DFT (LDA) gives SiGeC2 [P-4m2] a mixing energy relative to SiC and GeC in the F4̄3m structure of 7.039 meV per atom.